First-principles data

crystal	symmetry	case	theory	remark	result
interstitial H in amorphous In-Ga-Zn oxide (In:Ga:Zn = 1:4:1)	-	charge +1, as a hydroxyl whose O is bonded to Ga at 1.93 Å, In at 2.30 Å, with the next O 2.57 Å from H	r²SCAN	a learned potential made the glass; this method's wavenumbers just missed their lab check	harmonic wavenumber of the O–H stretching mode 3735 cm⁻¹; d_O-H 0.967 Å; Bader atomic charge of H 0.57 e
short-circuited Pt(001)/BaTiO3(001)/Pt(001) capacitor with a tetragonal P4mm film	-	BaO-terminated film of 17 cation planes under -1% biaxial strain, fcc Pt electrodes coherently strained to the film, sharp interfaces, monodomain	PBEsol with a finer k-mesh on r²SCAN+rVV10 geometries	the same calculation in r2SCAN+rVV10 missed its lab check; includes any change in the interface's bonding	electron barrier with polarization pointing away from the electrode minus that with it pointing toward the electrode -0.45 eV
Si3Ge:Sb (P-4m2, [Sb] = 2.5×10²⁰ cm⁻³, 2.08% of Ge sites)	-	non-SOC calculation, ordered alloy host at its undoped r2SCAN lattice constants, periodic neutral impurity array	r²SCAN	not checked against measurements	energy of the conduction valley at 0.33 of the way from Γ to Z relative to the band edge (undoped host) 0.189 eV; change on doping in the energy of the conduction valley at 0.33 of the way from Γ to Z relative to the band edge 0.022 eV
hydrogenated amorphous silicon carbonitride (SiCN:H) with 39% H (modelled as Si36N22C28H54)	-	reaction Si-CH3 + HF → Si-F + CH4 of one molecule with one Si-CH3 bond, at one 1.85 Å bond picked for a low product, with the attacked Si bonded to 2 N and 2 C, and the leaving C to 3 H and 1 Si at angles of 108°, 110° and 114° to the bond, with the molecule beside it, before it reacts	r²SCAN+rVV10	the glass is a bond-switching model	distance between the attacked Si and the leaving C 1.84 Å; separation between the Si under attack and the incoming molecule's F 3.66 Å; F–H distance (F from the molecule, H the transferred atom) 0.97 Å; r(leaving C···transferred H) 2.98 Å
amorphous InGaZnO4 of low density (4.75 g/cm³)	-	O atom (bonded to 2 Ga and 1 Zn; 3.11 Å from the defect) at interstitial H (charge +1; as a hydroxyl; nearest metals Ga at 2.4 Å, In at 2.6 Å, Zn at 2.8 Å, Ga at 3.2 Å and Zn at 3.3 Å)	r²SCAN	such values missed their lab check; a learned potential made the glass	¹⁷O quadrupole coupling C_Q (eQV_zz/h) 4.04 MHz; quadrupole asymmetry parameter η 0.68
RuAl(110) (clean surface)	-	F atom (bonded to Ta, and to Al of the surface) of intact adsorbed TaF5, at a coverage of 1.00/nm²	r²SCAN+rVV10	-	F–Ta bond length 2.13 Å; interatomic distance of the F-Al bond (adsorbate to substrate) 1.84 Å; height above the topmost non-hydrogen atom of the adsorbate-free surface 1.9 Å
C/1H-WS2 (one C atom, free-standing monolayer, one top-side V_S)	-	where it lands from above	HSE06-D3(BJ) on r²SCAN+rVV10 geometries	-	calculated HOMO–LUMO gap at the Γ point in a periodic sheet of 80 atoms 1.40 eV
*NH3 → *NH2 + *H on CH2CHCH2*-precovered Rh(111), 2.0 CH2CHCH2* nm⁻²	-	cell cross-section 1.01 nm^2	optB88-vdW//rev-vdW-DF2	not checked against measurements	reaction energy with each species adsorbed separately 0.07 eV
indium-doped 4H-SiC (P6_3mc) containing 3.0×10²¹ cm⁻³ of substitutional In_C (6.25% of that sublattice)	-	neutral dopant in a periodic supercell, hexagonal site with 4 Si neighbors, undoped r2SCAN lattice parameters, 3m site symmetry, without SOC	r²SCAN	not checked against measurements; another form is close in energy, and other methods may prefer it; the conduction band edge is ill-defined	shift on doping of the fourth-lowest level into which the conduction band edge splits 0.384 eV; spectral weight of the fourth-lowest level into which the conduction band edge splits 15 %
In segregated at the Σ5 (210)[001] symmetric tilt grain boundary in fcc Cu	-	areal solute density 1/0.86 nm⁻²	r²SCAN	only its sign was checked against measurements	ΔW_sep per solute atom (Rice-Wang), solute at the most stable site of either fracture surface, negative for embrittlement -0.50 eV; work of separation with solute minus that without, per area (solute at the most stable site of either fracture surface) -0.09 J/m2
RuF3⁻ + NH2⁺ ion-pair channel of gas-phase RuF3(NH2) under electron impact	-	-	ωB97M-V//ωB97X-D3(BJ)	not checked against measurements; a ground state's spin is unsure	thermochemical reaction threshold ΔE(0 K) 10.40 eV
C15 Ir2La	-	at the r2SCAN equilibrium geometry	r²SCAN with spin–orbit coupling	-	mean Fermi velocity vF 2.80 ×10⁵ m/s
gaseous HfHCl	-	name: chlorohydridohafnium	B2GP-PLYP-D3(BJ)//ωB97X-D3(BJ)	-	S–T gap E_triplet − E_singlet (without ZPVE) 0.27 eV
a-SiO2 slab with 4.1 surface OH per nm²	-	reaction O-H* + CoCp2 → O-Co(C5H5)* + CpH (CoCp2 = bis(cyclopentadienyl)cobalt) at a full inhibitor layer of bis(dimethylamino)dimethylsilane (bound by SiMe2(NMe2)2 + H* → SiC4H12N* + C2H7N; 2.1 per nm²), less one molecule per cell,, 1.45 nm² supercell, gas pressure 10 Pa	transition-state theory on rev-vdW-DF2//r²SCAN+rVV10	not checked against measurements; from a constrained structure, not a true saddle; one patch of a glass that a learned potential made; the reference layer relaxed to a lower form; the slab has a lower form; with estimated vibrations	Arrhenius activation energy for reaction from the adsorbed state (250 °C) 1.26 eV; decadic logarithm of the rate coefficient in s⁻¹ for reaction out of the adsorbed state at 250 °C -1.0; log10 of the reverse rate constant in s⁻¹ at 250 °C 4.8; log10 of the reactive uptake coefficient at 250 °C -12.3
Al2O3/In-terminated InAs(001)	-	Al atom (bonded to 5 O at 1.79 to 1.89 Å; 2.9 Å into the amorphous Al2O3 from the interface) in a stack	HSE06 ΔSCF	atoms' shifts narrowly missed their lab check; one small model of the interface; the frozen core made Al's shifts 12% off in test molecules	Al 2p BE shift (reference: mean peak position inside the amorphous Al2O3 film) -0.43 eV
wurtzite Al0.67Sc0.33N doped with 25% Ga on the cation sites	-	zero stress, one Al20Sc16Ga12N48 special quasirandom structure (SQS), single-domain	HSE06	the same calculation in r2SCAN+rVV10 missed its lab check	d33 17.1 pm/V; d31 -6.3 pm/V; d15 -2.6 pm/V; effective d33,f of a film clamped by its substrate, along c 9.72 pm/V
lone gold adatom on otherwise adsorbate-free β-Mo2N(001)	-	-	r²SCAN+rVV10	this method missed its lab check on metal adatoms; the slab's magnetism may be an artefact	adsorption energy relative to the free atom (negative = bound) -3.983 eV
the aqueous equilibrium [ZrF2(OH)2(H2O)2] + HF + H2O ⇌ [ZrF3(OH)(H2O)4]	-	-	ωB97M-V/SMD//B3LYP-D4 with 12 explicit outer waters	not checked against measurements, and ωB97M-V/SMD's mean absolute error on binding constants is 1.8 log units	log_10 K (25 °C) 7.0; ΔrG⦵(25 °C) -40.1 kJ mol⁻¹
surface reaction AlHF_ads → AlH_ads + F_ads on single-crystal Ir(111)	-	-	RPBE//rev-vdW-DF2	this method puts whole depositions too far uphill; a bond is so stretched that an adsorbate may be little more than its pieces	reaction energy with each species adsorbed separately 2.51 eV
gas-phase dissociative ionization e⁻ + WCp(CO)(NO) → WCp(NO) + CO⁺ + 2 e⁻	-	-	ωB97M-V//ωB97X-D3(BJ)	not checked against measurements; the double hybrid and the other functionals disagree; a ground state's spin is unsure; spin-contaminated	thermochemical reaction threshold ΔE(0 K) 16.47 eV
gaseous GaC5H15N2 in the saturated vapor over solid Ga2(NMe2)4(Me)2	-	molecular crystal, space group P21/c, 4 formula units per primitive cell, an ordered model of a disordered crystal	PBE0-D4//rev-vdW-DF2	the same calculation in rev-vdW-DF2 missed its lab check on differences between like compounds; melting and decomposition are ignored; this method overstates metal-organics' vapor pressures, on average over tenfold	mole fraction in the saturated vapor at a total pressure of 1 Torr 1.9e-07
otherwise hydrogen-covered silicon (110) surface	-	reaction SiH3Cl(g) → SiH3* + Cl* (dissociative adsorption) at two bonded surface atoms (bare Si and bare Si), periodic surface cell, 1.25 nm²	RPBE//r²SCAN+rVV10	r2SCAN+rVV10 missed its lab check on barriers	forward reaction barrier from the adsorbed state 0.16 eV; saddle-point energy relative to the separated reactants 0.37 eV; reverse activation barrier Ea(rev) 1.89 eV; overall barrier height, largest energy difference between any state and a later, higher one 0.37 eV
the gas-phase reaction NbCl4 → NbCl3 + Cl	-	-	PBE0-D3(BJ)	-	Nb-L bond length in the reactant (L = leaving ligand, bound through Cl) 2.266 Å; total Wiberg-Mayer bond order to the dissociating ligand 1.05; inverse compliance constant of the breaking bond 267 N/m; sum of Bader atomic charges over the leaving ligand in the reactant -0.53 e; electronic dissociation energy to frozen fragments 437 kJ mol⁻¹
OZr3	R-3c	at the r2SCAN equilibrium geometry	r²SCAN with spin–orbit coupling	-	mean Fermi velocity vF 3.14 ×10⁵ m/s
4H-silicon carbide	P63mc	P–O defect pair (P_Si–O_i), 4H polytype, +1 charge state, Si site with 4 C neighbors at 1.88–1.89 Å and C site with 4 Si neighbors at 1.88–1.90 Å	r²SCAN	-	Bader charge of one C atom 2.8 Å from the defect center (lower value of the 2 types at that distance) -2.75 e; Bader charge of one C atom 2.8 Å from the defect center (higher value of the 2 types at that distance) -2.52 e; Bader charge on a single Si atom at 2.9 Å from the defect centre 2.72 e; Bader charge on a single C atom at 3.0 Å from the defect centre -2.70 e; Bader charge on a single Si atom at 3.2 Å from the defect centre 2.72 e; Bader charge on a single C atom at 3.5 Å from the defect centre -2.71 e
C at the Mo/β-Si3N4 coincidence phase boundary, (110) plane of Mo against (0001) plane of β-Si3N4	-	areal solute density 1/1.05 nm⁻², commensurate 15:2 surface cells, θ = 19.5°, ε(Si3N4) = 3.6%, 1.5%	PBEsol	not checked against measurements; an idealized interface, with no sites tried inside the Si3N4	impurity segregation energy at the preferred site with respect to an interstitial position in bulk Mo (negative = exothermic) -1.56 eV
gaseous MoF4	-	name: molybdenum tetrafluoride	ωB97M-V//ωB97X-D3(BJ)	-	GS spin multiplicity 3
polar orthorhombic ZrO2 (space group Pca2_1) with 6.25% of the cations replaced by Al and 3.12% of the anions replaced by F	-	relaxed lattice parameters and positions (zero stress), one Zr30Al2O62F2 SQS, no configurational averaging	r²SCAN+rVV10	not checked against measurements	BH 196 GPa; Hill shear modulus, GH 94 GPa
one Mg atom on free-standing monolayer h-BN with a single N vacancy	-	where it lands from above, in a periodic sheet of 71 atoms	r²SCAN+rVV10	-	HOMO level, with the atom-side vacuum level as zero -3.79 eV; LUMO energy relative to the vacuum level on the atom's side -2.48 eV
reaction Ru(PhEt)(chd)(g) + 14 O2(g) → Ru(s) + 14 CO2(g) + 9 H2(g)	-	PhEt: ethylbenzene, chd: 1,3-cyclohexadiene	ωB97M-V with measured sublimation enthalpies	this method missed its lab check	ΔrH(298 K) -57.96 eV
gas-phase reaction Sr(tfac)2 → Sr(tfac) + tfac	-	tfac: trifluoroacetylacetonato	ωB97M(2)//PBE0-D3(BJ)	not checked against measurements	bond-breaking enthalpy at 298 K 504.4 kJ mol⁻¹
gaseous MoMe2⁺	-	quartet, cation of: dimethylmolybdenum	ωB97X-D3(BJ)	-	Mo–C distance (center to ligand) 2.047 Å; C–Mo–C angle 114 deg